DFT results

formula  symmetry  system  theory  remark  CQ(¹⁷O) [MHz]  net spin within the atom's Voronoi cell [electrons]
corundum (aluminium oxide)  -  nearest-neighbor Zn_Al–Ge_Al pair, charge -1, spin 1/2, about C3 symmetry, nucleus: O with 3 Al at 1.82 to 1.93 Å and 1 Ge at 2.07 Å, 2.07 Å from the atom with the most spin, mean of 3 alike  r²SCAN on HSE06 geometries  this charge is never the stable one  2.34  0.119
monoclinic HfO2  P21/c  Y on Hf's site next to Y on Hf's site, charge -1, spin 1/2, about C1 symmetry, nucleus: O with 1 Hf at 2.09 Å and 2 Y at 2.26 to 2.33 Å, with the most spin  r²SCAN on HSE06 geometries  a lower, rearranged state exists  -12.9  0.707
HfZrO4  Pc  Al on Zr's site next to N on O's site, polar orthorhombic phase, Hf and Zr in alternate (001) planes, charge +1, spin 1/2, on the O site with 1 Hf and 2 Zr at a mean 2.11 Å, about C1 symmetry, nucleus: O with 1 Al at 1.92 Å and 2 Hf at 2.06 to 2.13 Å, 2.68 Å from the atom with the most spin  r²SCAN on HSE06 geometries  -  1.78  0.019